Task: estimate the r²SCAN result for tetragonal Y$_{3}$AgGa$_{2}$ (#123).
Answer: absorption of a small sphere in water (400 to 700 nm) 15 μm²/μm³ and absorption of a small sphere in water (700 to 1350 nm) 4.0 μm²/μm³

Q: What does r²SCAN give for cubic VRhSb (#216)?
A: The interband ε2 (3 eV) is 17 and the interband ε2 (5 eV) is 6.9.